Calculated properties

Q: What does r2SCAN give for the (001) surface of Ba4In2O (I41/amd) (7.6 Å film)?
A: The E_surf is 0.46 J/m².

Q: What does AM05 give for the Au₃Sn₂Ge₂(110) surface (C2/m) (11.3 Å film) (remark: doubtful: it includes the strain energy of another functional's geometry)?
A: The E_surf is 0.59 J/m².

Q: What does r2SCAN give for the (110) surface of MgPdAuZn (F-43m) (13.3 Å film)?
A: The E_surf is 1.08 J/m².

Task: estimate the LDA result for the (110) surface of In3As2Sb (Cmc21) (8.6 Å film) (remark: doubtful: it includes the strain energy of another functional's geometry).
Answer: E_surf 0.50 J/m²